First-principles data

compound & symmetry & case & method & calculated band gap [eV] \\
\hline
monoclinic CsAgC2 (cesium silver carbide) & C2/m & - & r2SCAN+rVV10 & 2.54 \\
trigonal V2TaNbN4 (vanadium tantalum niobium nitride) & P3m1 & - & rSCAN & 0.00 \\
rhombohedral RbAg2RhF6 (rubidium silver rhodium fluoride) & R-3 & +1.6% (11-20) biaxial strain & r²SCAN & 2.12 \\
monoclinic ScNa2PS4 & P2/m & - & GGA-PBEsol & 1.03 \\